Crystal & Space group & System & Method & Frequency below which phonons contribute 50% of κ$_{L}$ [cm^-1] & Frequency below which phonons contribute 90% of κ$_{L}$ [cm^-1] \\
\hline
MgZnS2 & Pmc21 & at 600 K & DFT-r2SCAN & 50 & 131 \\
defect chalcopyrite HgAl$_{2}$Se$_{4}$ & - & at T = 600 K & DFT-r2SCAN & 22 & 83 \\
zircon-type LuVO4 & I41/amd & at 600 K & DFT-r2SCAN & 68 & 314 \\
yttrium thiophosphate (YPS$_{4}$) & I4$_{1}$/acd & at T = 600 K & DFT-r2SCAN & 33 & 72 \\
Hf$_{2}$ON$_{2}$ & I4/mmm & at T = 600 K & DFT-r2SCAN & 62 & 374 \\
hexagonal TlNiF3 & P63/mmc & at 300 K & r2SCAN+U & 34 & 216 \\
SrCaMgSbAs & Cmc21 & at 300 K & r2SCAN+rVV10 & 44 & 99 \\
fluorite-type PtSn2 & Fm-3m & at 300 K & DFT-r2SCAN & 50 & 130 \\
Zn2As2O7 & C2/c & at 300 K & DFT-r2SCAN & 46 & 172 \\
Sr3V2O3S4 & P63 & at 600 K & DFT-r2SCAN & 35 & 183 \\
TiAl3-type Pd3In & I4/mmm & at 600 K & DFT-r2SCAN & 85 & 148 \\
ordered Cd$_{0.8}$Zn$_{0.2}$O & R3m & at T = 300 K & DFT-r2SCAN & 53 & 126 \\
BTe & R$\bar{3}$m & at T = 600 K & r2SCAN+rVV10 & 90 & 146 \\
CeHf7O16 & P-1 & at 300 K & DFT-r2SCAN & 59 & 175 \\
Ba$_{2}$GaNbO$_{6}$ & Fm$\bar{3}$m & at T = 300 K & DFT-r2SCAN & 79 & 278 \\
Ba$_{3}$CeZrS$_{6}$ & R$\bar{3}$c & at T = 600 K & r2SCAN+rVV10 & 36 & 120 \\
LaCrS$_{3}$ & Pnma & at T = 300 K & DFT-r2SCAN & 61 & 169 \\
Ba$_{2}$Cu(AsO$_{4}$)$_{2}$ & C2/m & at T = 300 K & DFT-r2SCAN & 47 & 266 \\
ordered InAs$_{0.875}$P$_{0.125}$ & F$\bar{4}$3m & at T = 600 K & r2SCAN+rVV10 & 31 & 65 \\
kyanite (Al2SiO5) & P-1 & at 600 K & DFT-r2SCAN & 121 & 271 \\
BaMnRhO$_{6}$ & P312 & at T = 300 K & DFT-r2SCAN & 67 & 274 \\
Na$_{4}$UO$_{5}$ & I4/m & at T = 600 K & DFT-r2SCAN & 59 & 472 \\
WRu$_{7}$ & P$\bar{6}$m2 & at T = 300 K & DFT-r2SCAN & 135 & 203 \\
lanthanum aluminate (LaAlO$_{3}$) & Imma & at T = 300 K & DFT-r2SCAN & 189 & 463 \\
RbCrV$_{2}$O$_{7}$ & P2/c & at T = 600 K & r2SCAN+U & 63 & 371 \\
potassium cuprate(III) (KCuO$_{2}$) & Cmcm & at T = 600 K & DFT-r2SCAN & 138 & 359 \\
LiLuW2O8 & P2/c & at 600 K & DFT-r2SCAN & 60 & 622 \\
ZrVO$_{4}$ & P2/c & at T = 300 K & r2SCAN+U & 97 & 291 \\
Sr6Te3Se2S & C2/m & at 300 K & r2SCAN+rVV10 & 48 & 105 \\
MgCd7O8 & P3m1 & at 300 K & DFT-r2SCAN & 46 & 94 \\
Gd$_{3}$BiO$_{3}$ & C2/m & at T = 300 K & DFT-r2SCAN & 43 & 128 \\
LiCaSb & Pnma & at T = 300 K & DFT-r2SCAN & 52 & 102 \\